Calculated properties

BeGaB (space group F-43m, #216) | r2SCAN+SOC | DOS within ~0.2 eV of E_F: 0.034 states/eV per atom
TaAs (space group P-62m, #189) | HSEsol | DOS within ~0.2 eV of E_F: 0.299 states/eV per atom